{"compound": "InGaZnO4 (R3m) with Ta on 25% of the Ga sites (3.1×10²¹ cm⁻³)", "system": "crystal with Ga and Zn in separate layers, periodic array of neutral dopants, at the undoped r2SCAN lattice, no spin-orbit coupling", "method": "HSE06 on r²SCAN geometries", "remark": "not checked against measurements; dopant states pin the Fermi level, so the carrier count is an estimate", "total magnetization per dopant atom [μ_B]": 0.31, "local magnetic moment of Ta [μ_B]": 0.28, "magnetic moment on the neighbours of Ta [μ_B]": -0.02}
{"compound": "formation of Mo(NH3)* and CO* from Mo(NH3)(CO)* on the Mo/N-terminated (001) facet of β-phase Mo2N", "method": "RPBE//rev-vdW-DF2", "forward barrier E_a,fwd, referenced to the adsorbed reactant [eV]": 0.49}
{"compound": "cubic copper", "space_group": "Fm-3m, No. 225", "system": "step along [011] on the (100) surface, single-layer height, without reconstruction", "method": "LDA on rescaled PBEsol geometries", "remark": "the same calculation in r2SCAN+rVV10 missed its lab check", "E_step per unit length (extrapolated to L → ∞ from terrace widths L = 3.8–13.9 Å) [meV/Å]": 68.0}
{"compound": "hydroxyl-terminated monoclinic HfO2(-111) with 2.3 terminal and 2.3 bridged OH per nm²", "system": "band of the O-H stretch of hydrogen-bonded OH bonded to two Hf (one mode per cell) at the reacting site before the step O-H* + SiMe3Cl → O-SiMe3* + HCl, cell area 1.3 nm²", "method": "r²SCAN+rVV10", "remark": "not checked against measurements", "integrated IR absorption intensity per cell, polarised along the surface normal [km/mol]": 38}
{"compound": "amorphous oxide with a metal composition of In:Ga:Zn = 2:1:1", "system": "In atom (bonded to 6 O; to 5 O without the defect; 3.85 Å from the defect) at interstitial H (charge -1; as H on metal; nearest metals Zn at 1.6 Å, In at 1.8 Å, In at 3.2 Å, In at 3.4 Å and Ga at 3.5 Å)", "method": "r²SCAN", "remark": "not checked against measurements; a learned potential made the glass; usually not the lowest form at this charge; includes a lasting rearrangement of the glass; without the cell's charged background, about 0.2 eV higher per unit of positive charge; with the core hole its sign may differ", "initial-state contribution to the In 1s binding energy shift from the average over In atoms in the defect-free film [eV]": -0.32, "initial-state In 1s core-level shift (CLS) from the same atom's binding energy in the pristine structure [eV]": -0.20}
{"compound": "filled skutterudite Co4SnSb12", "system": "crystal structure from r2SCAN", "method": "HSE06 + Boltzmann transport with a constant mean free path", "remark": "the same calculation in r2SCAN missed its lab check", "ordinary low-field Hall coefficient R_H at 295 K (negative for electrons) [×10⁻¹⁰ m³/C]": -3.75}
{"compound": "NH3 on NH-precovered Mo(110) (7.1 NH/nm²)", "system": "surface cell area 1.12 nm²", "method": "r²SCAN+rVV10//rev-vdW-DF2", "remark": "the same calculation in rev-vdW-DF2 missed its lab check on clean surfaces; the layer rearranges into a lower form than its reference; the search may have missed a lower arrangement of the layer", "ΔE_ads (negative for stable adsorption) [eV]": -0.79, "change in adsorbate binding energy from the clean surface (positive = weakened, negative = strengthened) [eV]": 0.42}
{"compound": "wurtzite AlN with Zn on 2.08% of the cation sites and O on 2.08% of the anion sites", "system": "stress-free, one quasi-random Al47ZnN47O cell", "method": "HSE", "longitudinal wave velocity along the c axis at constant electric displacement [km s⁻¹]": 11.02}
{"compound": "silicon-doped tetragonal-phase HfO2 (P42/nmc), doping level 6.25% of cation sites", "system": "in-plane cell vectors of the polar phase's (111) plane scaled by 0% biaxial strain, own orientation of lowest energy, one special quasi-random Hf30Si2O64 cell", "method": "LDA", "remark": "not checked against measurements; the tetragonal cell is distorted, and is tetragonal only on average", "calculated band gap E_g (counting any defect levels) [eV]": 4.53}
{"compound": "rutile germanium(IV) oxide", "system": "substitutional Ti on the Ge site (Ti_Ge), lowest-energy configuration for each charge state", "method": "HSE", "remark": "the supercell may bias an open shell's anisotropy; not checked against measurements", "change in formation energy per unit tensile biaxial strain in the (001) plane for charge state -1 with the Fermi level at the valence band maximum [meV/%]": -78, "dE^f/dε under [100] uniaxial tension, charge state -1, E_F = E_V [meV/%]": -22}
{"compound": "GaN", "space_group": "P63mc", "system": "Fe on Ga's site at the threading mixed (a+c) dislocation, Burgers vector 1/3⟨11-23⟩, line along [0001], glide plane (1-100), lowest core structure found, one defect per 10.4 Å of line", "method": "HSE06 on r²SCAN geometries", "remark": "the same calculation in r2SCAN missed its lab check in Si; may not be converged with the cell's size; the clean core glided as it trapped holes", "E_b to the dislocation (E_b > 0 attractive), E_F − E_VBM = 1 eV [eV]": 0.67, "E_b to the dislocation (E_b > 0 attractive), E_F − E_VBM = 2.79 eV [eV]": 1.28}
{"compound": "Al-substituted polar orthorhombic HfO2 with Al on 6.25% of cation sites and 1.56% of the O sites vacant to compensate it", "system": "(111) growth plane, -1% biaxial strain, disorder represented by a single quasi-random Hf30Al2O63 supercell", "method": "LDA", "remark": "not checked against measurements", "mean static relative permittivity at constant strain": 23.0, "κ along the surface normal of the film (static, fixed strain)": 24.9, "mean electronic dielectric constant": 5.06, "static dielectric tensor component ε_11 at fixed strain, with 1 along the long axis a": 18.9, "ε_b at fixed strain (static)": 23.2, "static relative permittivity ε_r along the polar c-axis at constant strain": 26.9}
{"compound": "amorphous In-Ga mixed oxide with a molar In-to-Ga ratio of 1:5", "system": "O atom (bonded to 3 Ga; 2.31 Å from the defect) at interstitial H (charge -1; as a hydroxyl; nearest metals Ga at 2.4 Å, Ga at 2.7 Å, In at 2.7 Å, Ga at 2.9 Å and Ga at 3.6 Å)", "method": "r²SCAN", "remark": "not checked against measurements; a learned potential made the glass; metals trap two of the electrons, and in HSE06 such forms are almost never as stable as charge +1; includes a lasting rearrangement of the glass; without the cell's charged background, about 0.2 eV higher per unit of positive charge; with the core hole its sign may differ", "initial-state contribution to the O 1s binding energy shift from the average over O atoms in the defect-free film [eV]": 0.22, "initial-state O 1s core-level shift (CLS) from the same atom's binding energy in the pristine structure [eV]": 0.45}
{"compound": "hydroxylated m-ZrO2(-111), bridging OH coverage 4.5 nm⁻²", "system": "reaction O-H* + RuO4 → O-RuO3(OH)*, 1.33 nm² slab cell, gas phase at 10 Pa", "method": "transition-state theory on rev-vdW-DF2//r²SCAN+rVV10", "remark": "this method missed its lab check on sticking probabilities; includes a rearrangement of the surface", "Arrhenius E_a of the reaction from the adsorbed state at 250 °C [eV]": 0.86, "log10 of the forward rate constant from the adsorbed state (s⁻¹) at 250 °C": 5.0, "log10 of forward reaction events per site per second at 250 °C, disregarding the reverse reaction": 1.4}
{"compound": "cubic Ir-Al compound IrAl", "space_group": "Pm-3m, No. 221", "system": "substitutional Mg on the Ir site (Mg_Ir)", "method": "PBEsol + defect scattering theory", "remark": "not checked against measurements; spin-orbit coupling would change it", "dρ_0/dc (c → 0) [μΩ cm per at.%]": 4.81}
{"compound": "gaseous NbOF2⁺", "system": "singlet, cation of: difluorooxoniobium", "method": "ωB97X-D3(BJ)", "Hirshfeld charge on Nb [e]": 1.53, "Hirshfeld charge on O [e]": -0.22, "partial charge per F atom (Hirshfeld) [e]": -0.15}
{"compound": "amorphous oxide with a metal composition of In:Ga:Zn = 1:1:2", "system": "O atom (bonded to 2 Ga and 1 Zn at 1.84 to 1.95 Å), defect-free, melt-quenched sample 2", "method": "r²SCAN with semicore states", "remark": "such values missed their lab check; a learned potential made the glass", "¹⁷O quadrupole coupling C_Q (eQV_zz/h) [MHz]": 4.95}
{"compound": "gas-phase electron–HfHF collision process yielding the HfH⁺ fragment ion, a neutral F atom and 2 free electrons", "method": "ωB97M-V//ωB97X-D3(BJ)", "remark": "not checked against measurements; spin-contaminated", "thermochemical threshold at 0 K [eV]": 13.53}
{"compound": "free-standing wz-AlN(10-10) (bulk space group P6_3mc, thickness of 6 cation layers)", "system": "2×1 supercell, 2 HCl adsorbed on each surface per 31 Å² cell", "method": "r²SCAN+rVV10", "remark": "not checked against measurements; sensitive to the arrangement of H; the k-mesh can miss a band edge", "depth of the bulk conduction band minimum below the mean vacuum level of the two faces [eV]": 3.51}
{"compound": "amorphous oxide with a metal composition of In:Ga:Zn = 1:2:1", "system": "Ga atom (neighbours O at 1.84, 1.91, 1.91 and 1.92 Å; nearest metal In at 3.06 Å; 4.52 Å from the defect) at an O vacancy (charge +1; the missing O was bonded to 1 In, 1 Ga and 1 Zn; nearest metals In at 1.9 Å, Zn at 2.0 Å, Ga at 2.7 Å, Zn at 3.4 Å and Ga at 3.5 Å)", "method": "HSE06 on r²SCAN geometries", "remark": "a learned potential made the glass; it may ionize in a larger cell; this form is never the stable one in HSE06", "s-channel spin population in the atom's projector augmented-wave sphere [electrons]": 0.003, "p-projected spin density integrated over the atomic PAW sphere [electrons]": 0.001, "d-projected spin population within the atomic PAW sphere [electrons]": 0.001}
{"compound": "electron-attachment-induced cleavage of vapor-phase LaCl3(PH3) into neutral LaCl2(PH3) and the atomic chlorine anion", "method": "ωB97M-V//ωB97X-D3(BJ)", "remark": "not checked against measurements", "thermochemical threshold at 0 K [eV]": 1.94}
{"compound": "gas-phase reaction InEtCl2 → InHCl2 + C2H4", "method": "r²SCAN-D4//PBE0-D3(BJ)", "remark": "not checked against measurements", "ΔH^‡(298 K), single step [kJ mol⁻¹]": 195.8}
{"compound": "wurtzite Al0.75Sc0.25N carrying Ca on the cation sublattice at 2.08% site occupancy and O on the anion sublattice at 2.08% site occupancy", "system": "fully relaxed, single Al35Sc12CaN47O SQS", "method": "r²SCAN+rVV10", "average Z*_Born(Al) for directions perpendicular to c [e]": 2.61, "mean Z*_∥(Al), parallel to c [e]": 2.72, "average Z*_Born(Sc) for directions perpendicular to c [e]": 3.00, "mean Z*_∥(Sc), parallel to c [e]": 3.24, "average Z*_Born(Ca) for directions perpendicular to c [e]": 2.26, "mean Z*_∥(Ca), parallel to c [e]": 2.30}
{"compound": "Sn at the Σ5 (210)[001] symmetric tilt grain boundary in fcc Rh", "system": "substituting for Rh, 3.1 solute atoms per nm²", "method": "PBEsol + Landauer transport", "remark": "the same calculation in r2SCAN missed its lab check on pure metals' clean boundaries; may not be converged", "Δγ_GB (specific resistance change from the clean GB) [fΩ m²]": 0.152, "specific resistance (resistance × area) [fΩ m²]": 0.469, "R̄ [%]": 52.4, "Landauer conductance per unit area [×10¹⁵ S/m²]": 1.116}
{"compound": "amorphous TiO2 with 4.1×10¹⁴ OH/cm²", "system": "reaction Ru(tmm)(CO)3 → Ru(tmm)(CO)2* + CO (Ru(tmm)(CO)3 = tricarbonyl(trimethylenemethane)ruthenium) at a full inhibitor layer of 3-hexyne (bound by hexyne + H* → C6H11*; 2.7 per nm²), less one molecule per cell,, 1.46 nm² supercell", "method": "HSE06-D3(BJ)//r²SCAN+rVV10", "remark": "not checked against measurements; one patch of a glass that a learned potential made; the separated products may be too high", "overall reaction energy, separated reactants to separated products [eV]": 0.62}
{"compound": "ligand-exchange intermediate for MoO2Cl2(g) + BH3(g) → MoH(O)2Cl(g) + BH2Cl(g)", "system": "singlet, whose only reacting bonds are the old Mo-Cl and the new Mo-H, off the path", "method": "ωB97X-D3(BJ)", "B-Cl internuclear distance for the bond formed in going from reactants to products [Å]": 4.28, "Mayer bond order of the B–Cl bond formed in the reaction": 0.00}
{"compound": "aqueous oxidation of the Si-Si bond of SiH2(OH)-SiH2BH3⁻ (a cluster model of boron-doped silicon) by peracetic acid", "system": "3 additional explicit water molecules, 1 M etchant, stepwise oxidation", "method": "ωB97M-V/C-PCM//B3LYP-D4", "remark": "this method missed its lab check", "Δ‡G at 25 °C (greatest increase from the reactants or any preceding local minimum) [kJ mol⁻¹]": 99.2, "log₁₀(k_TST/s⁻¹) per bond (25 °C, [etchant] = 1 M)": -4.6}
{"compound": "amorphous oxide with a metal composition of In:Ga:Zn = 10:1:1", "system": "O atom (neighbours Zn at 1.98 Å (which has 4 O), In at 2.17 Å (5 O), In at 2.19 Å (5 O), In at 2.47 Å (6 O); 2.48 Å from the defect) at interstitial H (charge 0; as H on metal; nearest metals Zn at 1.7 Å, In at 2.2 Å, In at 2.8 Å, In at 3.0 Å and Ga at 3.2 Å)", "method": "LAK on r²SCAN geometries", "remark": "a learned potential made the glass; the structure isn't a minimum in HSE06; this form is never the stable one in HSE06", "¹⁷O Fermi contact term [MHz]": -33.3, "smallest-magnitude ¹⁷O A-tensor principal component [MHz]": -14.8, "principal ¹⁷O hyperfine coupling constant of intermediate magnitude [MHz]": -15.0, "¹⁷O hyperfine principal value (largest in magnitude) [MHz]": -70.1}
{"compound": "saddle-point configuration for an inward F hop at the Ir(111) surface", "system": "the most weakly bound atom of an adsorbed layer of 10.3 F atoms/nm² (6 per cell), with the others left on the surface, between its most stable site on the surface and that 2.15 to 4.3 Å deep", "method": "rev-vdW-DF2", "remark": "the saddle leads to a state with a displaced host atom", "net Bader charge of F [e]": -0.62}
{"compound": "the reaction RhCp(CO)2* + H* → Rh(CO)2* + CpH* on Al/Rh-terminated RhAl(110)", "method": "optB88-vdW//rev-vdW-DF2", "remark": "the same calculation in rev-vdW-DF2 missed its lab check; the saddle has no imaginary mode on a rigid slab; the saddle is only one stage's, and another may be higher; the barrier may be too low, as DFT didn't follow the whole path; DFT didn't follow the whole path", "reaction barrier referenced to the separately adsorbed reactants [eV]": 0.99}
{"compound": "amorphous In-Ga-Zn oxide (In:Ga:Zn = 4:2:3)", "system": "O atom (neighbours Zn at 1.87 Å (which has 4 O), In at 2.06 Å (5 O), In at 2.08 Å (6 O)), defect-free, quenched sample 2, 1 eV broadening, energy scale calibrated to ZnO's measured peak", "method": "LAK with a full core hole on r²SCAN geometries", "remark": "not checked against measurements; a learned potential made the glass", "O K-edge absorption cross section at the 1st of 3 peaks [Mb]": 0.76, "X-ray absorption cross-section σ at the 2nd of 3 O K-edge peaks [Mb]": 0.78, "O K-edge XANES intensity at the top of peak 3 of 3 (as a cross section) [Mb]": 0.47}
{"compound": "amorphous Al2O3 with 7.2×10¹⁴ OH/cm²", "system": "reaction Ru(C6H6)(chd) → Ru(C6H6)* + chd (with further changes of bonds; Ru(C6H6)(chd) = (benzene)(1,3-cyclohexadiene)ruthenium), 1.11 nm² slab cell, gas phase at 10 Pa", "method": "transition-state theory on HSE06-D3(BJ)//r²SCAN+rVV10", "remark": "r2SCAN+rVV10 missed its lab check on sticking probabilities; a lower path may exist; crowded by its periodic images; includes a surface proton's move; one patch of a glass that a learned potential made; other bonds change too; the slab has a lower form; with estimated vibrations", "log10 of the forward rate constant from the adsorbed state (s⁻¹) at 250 °C": -11.4}